Calculated properties

We ran r²SCAN on the Mg_Ti defect in Al₄Ni₂CoTi (P4/mmm) (sublattice concentration 1/4) and found that its lattice parameter a is 3.952 angstrom, its c-axis lattice parameter is 6.563 angstrom, its mean distance between the dopant and its 12 nearest neighbours is 2.734 angstrom and its ΔV_atom/V_atom is 0.616 %.
We ran r²SCAN on the Mo_V defect (site 2 of 3) in IrV₇ (I4/mmm) (sublattice concentration 1/28) and found that its electronic density of states near the Fermi level (within about 0.4 eV) is 0.908 states/eV per atom.
When a (110)-oriented Rh₄Sc₄Y₅ surface (I4/m) (t_film = 8.3 Å) is calculated with HISS, the calculated band gap E_g is 0.0 eV.
We ran TM on a (010)-oriented CoPTe surface (Pca2₁) (t_film = 5.8 Å) (remark: doubtful: it includes the strain energy of another functional's geometry) and found that its γ_surf is 0.9 J/m2.
We ran r²SCAN on a (110)-oriented PtRhScMg surface (F4̄3m) (t_film = 4.5 Å) and found that its γ_surf is 1.5 J/m2.
We ran HSE on a (001)-oriented MgNaCsO₂ surface (C2/c) (t_film = 9.7 Å) and found that its calculated band gap E_g is 2.7 eV.
When In₃Pt₂Y₂ (C2/m) is calculated with GGA-PBEsol, the cell volume per atom is 22 Å³ per atom.
We ran MS-PBEl on a neutral Ta vacancy (next to 2 As and 4 P) in Ta2Nb4As3P3 (Cm) (36-atom cell, from the pure elements) (remark: doubtful: it includes the strain energy of another functional's geometry) and found that its E_f is 3.8 eV.
We ran GGA-PBEsol on the H_O defect (site 2 of 3) in theta-Al₂O₃ (sublattice concentration 1/36) and found that its energy of substitution is 8.0 eV.
When CoLa₂SrBaTe₂O₁₂ (R3) is calculated with HSE, the calculated band gap E_g is 4.1 eV.
We ran PBEsol+D3 on a (100)-oriented Au₂SrSiSe₄ surface (I222) (t_film = 13.1 Å) and found that its IP is 5.5 eV.
We ran r²SCAN on RhTiP (F4̄3m) and found that its cell volume per atom is 16 Å³ per atom.